DFT results

| Crystal | Symmetry | Theory | V/N [Å3/atom] |
|---|---|---|---|
| CrV3O9 | C2/c | DFT-r2SCAN | 14.9 |
| Ru3RhSi4 | Im-3m, cubic | DFT-r2SCAN | 12.5 |